## Sc4STe5 (No. 12), (010)-oriented surface, 7.8-Å-thick slab
r2SCAN+SOC results
remark: doubtful: it includes the strain energy of another functional's geometry
E_surf: 0.5 J m-2

## CmO (No. 225)
DFT-r2SCAN results
remark: not the ground state
average volume per atom: 15 Å^3/atom

## TaWMo2P4 (No. 156)
PET-OMat-S (machine-learned potential) results
single-crystal elastic constant C44: 179.2 GPa
ν_VRH: 0.232
longitudinal sound velocity vl (polycrystalline): 6.454 km/s
polycrystalline transverse sound velocity: 3.814 km/s
Debye temperature ΘD from the average sound velocity: 511.6 K

## YGaSe2 (No. 166), neutral Se-on-Ga antisite defect, 28-site supercell, all Δμ = 0 relative to the elemental phases
vdW-DF-cx results
remark: doubtful: it includes the strain energy of another functional's geometry
formation energy E_f: 2.6 eV

## PtGeTe (No. 29), (010)-oriented surface, 12.6-Å-thick slab
DFT-r2SCAN results
average nearest-neighbor distance ⟨dNN⟩: 2.545 angstrom
geometric slab thickness excluding atomic radii: 11.07 angstrom
shortest interatomic distance: 2.470 angstrom

## Sr2AgSn5 (No. 107)
DFT-HSE06 results
D(E) averaged from about 0.4 eV below to about 0.4 eV above EF: 0.353 states/eV per atom

## CuNiP (No. 216), Zn-for-Ni substitution, 1/8 substitution
DFT-PBEsol results
D(E) averaged from about 0.4 eV below to about 0.4 eV above EF: 0.554 states/eV per atom

## Au4Zn (No. 166), (10-11)-oriented surface, 5.0-Å-thick slab
HISS results
calculated bandgap energy: 0.0 eV